Zr2Ta3Ir [P63/mmc], neutral Ta-on-Ir antisite, 36-atom cell / DFT (PBEsol) (remark: doubtful: the average over energy may be far from the value at the Fermi level itself, and can even change the other way) / DOS within ~0.4 eV of EF 0.800 states/eV per atom
monoclinic Au₆Ag₅Ge(010) surface [C2/m], 4.3 Å slab / r2SCAN meta-GGA / surface energy σ 1.1 J/m^2
InAl3Sb4 [R3m], (11-20) surface, 6.6 Å film / DFT-LDA / electron affinity 4.8 eV
PdAl2 [Fm-3m], Ru substituting for Al, 1 in 32 / PET-OMAD-S (machine-learned potential) / energy of substitution 2.4 eV
rhombohedral Co₂NiAl₄ [R3m] / AM05 / DOS within ~0.2 eV of EF 0.744 states/eV per atom / spin polarisation in the vicinity of the Fermi level -19.29 % / largest on-site spin moment 0.704 μ_B
trigonal YZrIr [P31m] / r2SCAN meta-GGA / lattice parameter along the a axis 7.042 Å / unit-cell parameter c 4.652 Å
orthorhombic ordered WS₁.₅Se₀.₅ [Imm2] / HSE06+D3(BJ) / computed largest spacing between adjacent energy levels near the Fermi level 1.351 eV / computed energy of the lowest unoccupied state relative to the highest occupied state 1.351 eV
YIr₂P₂, thin (100)-oriented layer, ca. 8 Å thick, in the ordered crystal's own setting / HISS / DOS within ~0.2 eV of EF 0.209 states/eV per atom
LuTaO4 [I41/a] / TASK / computed band-gap energy 5.5 eV
Bi8Se5STe6 [Pm] / PET-MAD-S 1.6+D3(BJ) (machine-learned potential) / formation enthalpy -0.4 eV atom⁻¹
rhombohedral In₃Ga₂AlN₆ [R3], Pb(Ga) (site 1 of 2), site fraction 1/4 / SevenNet-l3i5 (machine-learned potential) / energy of substitution 2.5 eV
orthorhombic MgZnGeO₄ [Imma] / DD-r2SCANH / computed band-gap energy 5.1 eV